Simulation summary

PET-OMAD-S+D3(BJ) (machine-learned potential) predicts that ordered GaTe0.25Se0.75 [P-3m1] (P-3m1 order with 17% unlike pairs) has a ΔE_f of -0.43 eV per atom.
GGA-PBE predicts that ordered In0.6Ga0.4N [R3m] has a ΔE_f of -0.03 eV per atom.
GGA-PBE gives B20 RuGe [P213] a ΔE_f of -0.26 eV per atom.
PBE+D3(BJ) gives NaSnP [P6_3mc] (remark: doubtful: it includes the strain energy of another functional's geometry) a ΔE_f of -0.34 eV per atom.
GGA-PBE gives YPtSn2 [P4/mmm] (remark: doubtful: it includes the strain energy of another functional's geometry) a ΔE_f of -0.60 eV per atom.
When CoSb2 (P21/c) is measured, the formation enthalpy is -54 kJ/mol (298 K). GGA-PBE gives marcasite-type cobalt diantimonide a ΔE_f of -0.03 eV per atom.
PET-MAD-S 1.6 (machine-learned potential) gives CsLiPb2Cl6 [P4/mmm] a ΔE_f of -1.52 eV per atom.
optB86b-vdW gives Tl4Ga4S3Se5 [P3m1] (remark: doubtful: it includes the strain energy of another functional's geometry) a ΔE_f of -0.34 eV per atom.